First-principles data

Task: estimate the r2SCAN result for MgCd4Te5 (I-4m2) (-3% biaxial strain in the (001) plane).
Answer: lowest optical phonon at the zone centre (negative if imaginary) 28.01 cm⁻¹

Task: estimate the r2SCAN result for trigonal Ba3 Hf2 O9 Ti1 (P-3m1, No. 164).
Answer: mean electron mass 0.77 electron masses

Task: estimate the PBEsol result for trigonal Ir1 K1 Se2 (P-3m1, No. 164).
Answer: elastic Debye temperature 257.6 K

Q: What does LDA give for tetragonal Al1 Ga1 Sc1 (I4/mmm, No. 139)?
A: The density of states within about 0.2 eV of the Fermi level is 0.494 states/eV per atom.

Task: estimate the r2SCAN result for monoclinic C2 Ge4 Pb1 Si4 Sn1 (Cm, No. 8).
Answer: energy of formation 0.30 eV per atom

Q: What does PET-OMAD-S+D3(BJ) (machine-learned potential) give for tetragonal Hg1 Na2 O2 (I4/mmm, No. 139) (-0.5% uniaxial strain along [100])?
A: The mean lattice thermal conductivity at 300 K is 7.176 W/(m K), the lattice thermal conductivity across the c axis at 300 K is 6.628 W/(m K), the lattice thermal conductivity along the c axis at 300 K is 8.271 W/(m K) and the mean lattice thermal conductivity at 300 K with a single isotope of each element is 7.224 W/(m K).

Task: estimate the LAK result for tetragonal ordered In0.2Al0.8As0.8Sb0.2 (I-4m2, No. 119).
Answer: calculated band gap 1.55 eV

Q: What does MACE-MPA-0 (machine-learned potential) give for hexagonal Hg3 Pt2 Sr1 (P6/mmm, No. 191) (+2.25% shear strain between [0001] and [11-20])?
A: The energy relative to the unstrained cell is 1.106 meV/atom and the shear stress is 0.670 GPa.

Q: What does SCAN give for tetragonal Ru1 Ti2 (I4/mmm, No. 139)?
A: The energy of formation is -0.60 eV per atom.

Task: estimate the PET-MAD-S 1.6 (machine-learned potential) result for monoclinic As1 F8 P1 Tl2 (C2, No. 5).
Answer: energy of formation -2.22 eV per atom

Task: estimate the r2SCAN result for Ge4SSeTe2 (R3m).
Answer: lattice constant a 4.026 Å, lattice constant c 42.92 Å, density 5.431 g/cm³, mean distance to the nearest neighbour 2.695 Å, shortest distance from Ge to its first shell of neighbours 2.580 Å and longest distance from Ge to its first shell of neighbours 3.295 Å

Task: estimate the MS2 result for cubic Ni1 Ru1 Sc1 Sn1 (F-43m, No. 216).
Answer: volume 15.6 Å³ per atom

Q: What does HSE12 give for orthorhombic Cd2 Ir9 Mg1 (Imm2, No. 44)?
A: The density of states within about 0.4 eV of the Fermi level is 0.376 states/eV per atom and the energy of mixing from MgIr3 and CdIr3 in the Imm2 structure is -7.084 meV/atom.

Q: What does LDA give for cubic Mo6 Pt1 Sn1 (Pm-3, No. 200)?
A: The calculated band gap is 0.00 eV.

Task: estimate the HSE06 result for rhombohedral C1 Mo1 N1 Ta1 (R3m, No. 160) (on the lattice of TaNbCN).
Answer: calculated band gap 0.00 eV

Q: What does r2SCAN give for tetragonal ordered MgS0.8Te0.2 (I-4m2, No. 119) (-1% biaxial strain in the (001) plane)?
A: The static permittivity is 6.6.

Task: estimate the r2SCAN result for hexagonal Au1 Pt1 (P63/mmc, No. 194).
Answer: energy of formation 0.04 eV per atom

Q: What does GW (G0W0 from HSE06) give for tetragonal Ca1 H4 Na1 Rb1 (I4mm, No. 107)?
A: The calculated smallest direct gap is 6.082 eV.

Task: estimate the r2SCAN result for hexagonal C1 Si1 Zr2 (P63/mmc, No. 194).
Answer: density of states within about 0.2 eV of the Fermi level 0.360 states/eV per atom

Task: estimate the r2SCAN result for monoclinic La8 O1 Se3 (Cm, No. 8).
Answer: density of states within about 0.4 eV of the Fermi level 1.170 states/eV per atom and energy of mixing from La2O and La2Se in the P63mc structure 33.97 meV/atom

Task: estimate the r2SCAN+D3(BJ)-ATM result for monoclinic Nb1 O4 Sc1 (P21/c, No. 14).
Answer: energy of formation -3.35 eV per atom

Q: What does DD-RSH-CAM give for trigonal ordered In0.5Al0.5P0.25As0.75 (P3m1, No. 156) (-2.4% biaxial strain in the (10-10) plane)?
A: The calculated band gap is 1.73 eV.

Task: estimate the HSE06 result for tetragonal Hf3 Sb4 Sc1 Ti4 (I4mm, No. 107).
Answer: volume 20.1 Å³ per atom

Q: What does HSE06 give for rhombohedral ordered In0.25Ga0.25Al0.5N (R-3m, No. 166) (-3% uniaxial strain along [0001], other dimensions held)?
A: The calculated band gap is 3.56 eV.